Calculated properties

aqueous conversion of [Cu(H2P2O7)(H2O)5] (octahedral, doublet, ligand bound by 1 phosphoryl O, protonated at phosphoryl O ×2) to [Cu(H2P2O7)(H2O)3] (square pyramidal, doublet, ligand bound by 2 phosphoryl O, protonated at phosphoryl O ×2), balanced by liquid water; ligand, in any protonation state: pyrophosphate by LC-ωPBE-D3(BJ)/SMD//B3LYP-D4 with no outer waters (remark: not checked against measurements) => standard Gibbs energy change at 25 °C -21.3 kJ/mol
one N2 molecule on free-standing monolayer 1H-MoS2 with one S vacancy in the upper face, chemisorbed by r2SCAN+rVV10 (remark: one such state, which may not be the lowest) => largest displacement of an atom of the sheet 0.07 Å, net spin moment 2 μB
amorphous HfO2 surface at a coverage of 6.7 OH per nm², C atom (bonded to 2 H, C and I) of intact adsorbed EtI, coverage 0.84 per nm² by r2SCAN+rVV10 (remark: one small patch, and a learned potential made the glass) => bond length C-H 1.09 Å, bond length C-C 1.51 Å, bond length C-I 2.18 Å, height above the adsorbate-free surface's top heavy atom -0.3 Å
Σ29 (730)[001] symmetric tilt grain boundary in fcc Ir by r2SCAN + Landauer transport (remark: this method missed its lab check; may not be converged) => specific resistance 0.681 fΩ m², mean electron reflection probability 58.3 %, Landauer conductance per area 0.8558 ×10¹⁵ S/m²
gas-phase electron-impact dissociative ionization C2F3Br + e⁻ → F⁺ + CF2CBr + 2e⁻, parent molecule: bromotrifluoroethylene by PBE0-D3(BJ)//ωB97X-D3(BJ) => thermochemical threshold energy at 0 K 22.34 eV
SF4 adsorbed on β-Si3N4(0001) with 6.0 NH2 and 6.0 NH per nm², coverage 0.67 per nm², intact by r2SCAN+rVV10 => deformation energy of the surface 0.24 eV, deformation energy of the adsorbate 0.27 eV, interaction energy of the deformed adsorbate and surface -1.18 eV, nonlocal dispersion term of the adsorption energy -0.21 eV, zero-point energy change on adsorption 0.01 eV, highest harmonic wavenumber of the adsorbate 789 cm-1
the reaction MoCl4* + Al* → MoCl3* + AlCl* on Mo(321) by harmonic transition-state theory on r2SCAN+rVV10//rev-vdW-DF2 (remark: the same calculation in rev-vdW-DF2 missed its lab check on barriers; the barrier may be too low, as DFT didn't follow the whole path; a reactant or product has no intact minimum) => log10 of the forward rate constant in s⁻¹ (200 °C, per site at unit coverages) 3.7, log10 of the forward rate constant in s⁻¹ (300 °C, per site at unit coverages) 5.3, log10 of the forward rate constant in s⁻¹ (400 °C, per site at unit coverages) 6.4
α-Al2O3 (R-3c), Ge on Al's site next to N on O's site, charge 0, atom: N with 1 Ge at 1.79 Å and 3 Al at 1.85 to 1.93 Å, part of the defect by PBEsol ΔSCF on r2SCAN geometries (remark: such values missed their lab check) => core-level N 1s binding-energy shift (relative to N on O's site at charge -1) 1.44 eV
SiH(NMe2)3 adsorbed on bare NiSi(010), in the setting Pnma, whose b is the shortest axis, coverage 0.89 per nm², intact by r2SCAN+rVV10 (remark: the thin slab distorts; the surface is metastable, as it has a lower form; at best metastable, as a reacted form is lower in r2SCAN+rVV10) => deformation energy of the surface 0.31 eV, deformation energy of the adsorbate 1.89 eV, interaction energy of the deformed adsorbate and surface -4.13 eV, nonlocal dispersion term of the adsorption energy -0.82 eV
gas-phase reaction Sb(NEtMe)3 → SbH(NEtMe)2 + MeN=CHMe by CCSD(T)//PBE0-D3(BJ) (remark: not checked against measurements) => activation enthalpy at 298 K (one step) 242.4 kJ/mol
B at the Σ7 (321)[-111] symmetric tilt grain boundary in bcc W, most stable site, one solute atom per 0.94 nm² by DFT (r2SCAN) => shortest B-W distance from the solute 2.15 Å, Bader charge of the B solute -1.07 e, Voronoi volume of the B solute 12.1 Å³
Ni2Si (Pnma, orthorhombic), 0.2 at.% excess Ni by PBEsol + dilute-defect thermodynamics (remark: the same calculation in r2SCAN missed its lab check on diffusion in compounds; a lower path may exist) => effective activation energy at 300 °C of diffusion by the Si vacancy, formation plus migration (along c) 2.86 eV, effective activation energy at 300 °C of diffusion by the Ni antisite-vacancy pair, formation plus migration (along c) 3.00 eV, effective activation energy at 300 °C of diffusion by the divacancy, formation plus migration (along c) 2.72 eV